Simulation summary

crystal; case; functional; remark; core-level Zr 3d5/2 binding-energy shift (relative to the substrate's own line) [eV]
hydroxylated monoclinic ZrO2(-111) surface (4.5 bridging OH/nm²); "surface Zr atom (bonded to 6 O, and to N of the adsorbate; 1.5 Å below the adsorbate-free surface's top heavy atom) beside intact adsorbed HNMe2, adsorbate coverage of 0.75 per nm²"; PBEsol ΔSCF on r2SCAN+rVV10 geometries; "its lab check passed, but had no case like this; less sure for a transition metal in a compound"; -0.25